Computed values

| Crystal | Space group | System | Functional | Energy of formation [eV/atom] |
|---|---|---|---|---|
| Fe2InSi | P4/mmm | magnetic ordering: ferromagnetic | TM | -0.13 |